Simulation summary

We ran DFT (PBE) on BiYZr (P4/nmm) and found that its average volume per atom is 26.8 Å³/atom.